cubic PdCu4Sb in #216; DFT (r2SCAN); λ_dip (reflectance): 740 nm; R_min at the reflectivity dip: 61 %
monoclinic Mo2P3 in #12; DFT (r2SCAN); λ_dip (reflectance): 530 nm; R_min at the reflectivity dip: 42 %
orthorhombic FeCo7 in #71; DFT (r2SCAN); λ_dip (reflectance): 620 nm; R_min at the reflectivity dip: 44 %
orthorhombic Y2Cu3Au in #69; DFT (r2SCAN); λ_dip (reflectance): 470 nm; R_min at the reflectivity dip: 39 %
ScCu3Zn9 in C2/m; DFT (r2SCAN); λ_dip (reflectance): 470 nm; R_min at the reflectivity dip: 53 %
orthorhombic BaSr5Au6 in #65; DFT (r2SCAN); λ_dip (reflectance): 470 nm; R_min at the reflectivity dip: 15 %
rhombohedral Mn3Ni4Zn in #166; DFT (r2SCAN); λ_dip (reflectance): 410 nm; R_min at the reflectivity dip: 39 %
monoclinic NaMn3V4O12 in #12; r²SCAN+U; λ_dip (reflectance): 520 nm; R_min at the reflectivity dip: 12 %
bct Sn in I4/mmm; DFT (r2SCAN); λ_dip (reflectance): 490 nm; R_min at the reflectivity dip: 83 %
LaCoAl4 in Cmcm; DFT (r2SCAN); λ_dip (reflectance): 660 nm; R_min at the reflectivity dip: 53 %
tetragonal Mn6NiPt in #123; DFT (r2SCAN); λ_dip (reflectance): 650 nm; R_min at the reflectivity dip: 50 %
Mg2NiPdGe2 in Ibam; DFT (r2SCAN); λ_dip (reflectance): 450 nm; R_min at the reflectivity dip: 35 %
Ca3Cu2Sn3 in Cmcm; DFT (r2SCAN); λ_dip (reflectance): 410 nm; R_min at the reflectivity dip: 45 %
tetragonal YCu4Zn8 in #139; DFT (r2SCAN); λ_dip (reflectance): 420 nm; R_min at the reflectivity dip: 48 %
fcc hafnium; DFT (r2SCAN); λ_dip (reflectance): 420 nm; R_min at the reflectivity dip: 42 %
tetragonal Ba2Mg3In5 in #115; DFT (r2SCAN); λ_dip (reflectance): 440 nm; R_min at the reflectivity dip: 53 %
HfTaCAs in P-3m1; DFT (r2SCAN); λ_dip (reflectance): 430 nm; R_min at the reflectivity dip: 40 %
monoclinic Ca3Ir2Si4 in #12; DFT (r2SCAN); λ_dip (reflectance): 490 nm; R_min at the reflectivity dip: 38 %
hexagonal Zr4AuC2P in #187; DFT (r2SCAN); λ_dip (reflectance): 630 nm; R_min at the reflectivity dip: 29 %
orthorhombic Mg6PdAu5 in #71; DFT (r2SCAN); λ_dip (reflectance): 740 nm; R_min at the reflectivity dip: 81 %
hexagonal Th2CuSi3 in #187; DFT (r2SCAN); λ_dip (reflectance): 500 nm; R_min at the reflectivity dip: 53 %
tetragonal TiNbMoAl in #99; DFT (r2SCAN); λ_dip (reflectance): 410 nm; R_min at the reflectivity dip: 54 %
cubic LaY6Se8 in #225; r²SCAN+rVV10; λ_dip (reflectance): 540 nm; R_min at the reflectivity dip: 7 %
SrMg2GaGe in I4mm; DFT (r2SCAN); λ_dip (reflectance): 400 nm; R_min at the reflectivity dip: 43 %
rhombohedral MgRh3Si7 in #167; DFT (r2SCAN); λ_dip (reflectance): 520 nm; R_min at the reflectivity dip: 46 %
orthorhombic Mg3NiCu2 in #65; DFT (r2SCAN); λ_dip (reflectance): 690 nm; R_min at the reflectivity dip: 64 %
Sc3RuGa3Sn2 in P-62m; DFT (r2SCAN); λ_dip (reflectance): 600 nm; R_min at the reflectivity dip: 47 %
hexagonal ScPd2Al3 in #191; DFT (r2SCAN); λ_dip (reflectance): 500 nm; R_min at the reflectivity dip: 35 %
LuAsSe in Pnma; DFT (r2SCAN); λ_dip (reflectance): 420 nm; R_min at the reflectivity dip: 29 %
orthorhombic Ca3Mg2In2 in #71; DFT (r2SCAN); λ_dip (reflectance): 410 nm; R_min at the reflectivity dip: 47 %
Ti2NbPd in P4/mmm; DFT (r2SCAN); λ_dip (reflectance): 420 nm; R_min at the reflectivity dip: 49 %
cubic Ba2GaSn6 in #225; DFT (r2SCAN); λ_dip (reflectance): 660 nm; R_min at the reflectivity dip: 60 %